At the r2SCAN level, an O interstitial (O_i) in alpha-quartz SiO2 (P3_221) (charge 0, atom: O with 1 O at 1.48 Å and 1 Si at 1.66 Å, part of the defect) shows an O Bader charge q (ground state) of -0.80 e and a Bader charge difference Δq of O (defective minus pristine crystal) of 0.82 e. According to r²SCAN on r²SCAN+rVV10 geometries, an O atom (bonded to N, and to Al of the surface) of intact adsorbed N2O on pristine α-Al2O3(0001) (coverage 0.73 per nm²) (remark: less sure, as electrons probably drifted into a level that the hole pulls down) has a Bader charge of O with the core hole (hole charge included) of -0.30 e and a gain in QTAIM electron population of the adsorbate due to the core hole (exaggerates the charge transfer) of 0.30. At the r²SCAN on r²SCAN+rVV10 geometries level, a surface O atom (bonded to 3 Hf, and to Hf of the adsorbate; 1.3 Å below the adsorbate-free surface's top heavy atom) beside the adsorbed product of the step O-Hf(NMe2)3* + H2O → O-Hf(NMe2)2(OH)* + HNMe2 (earlier: Hf(NMe2)4 binds at O-H and loses NMe2 as HNMe2) on hydroxylated (-111) surface of monoclinic HfO2 with 2.3 terminal and 2.3 bridging OH groups per nm² (coverage 0.76 per nm²) (remark: the product may have lower forms) shows a ground-state q_Bader(O) of -1.37 e and a Bader charge of O with the core hole (hole charge included) of -0.83 e. At the r2SCAN level, Sn on the Ga site neighboring a Zn antisite on the Ga site (Sn_Ga–Zn_Ga) in InGaZnO4 (P2/m) (Ga and Zn ordered in rows, charge 0) shows a Bader atomic charge at a single O site (distance to defect centre: 3.3 Å) of -1.29 e, a Bader atomic charge at a single O site (distance to defect centre: 3.4 Å) of -1.30 e and an avg. Bader charge (2 Zn sites, 4.3 Å from defect center) of 1.33 e.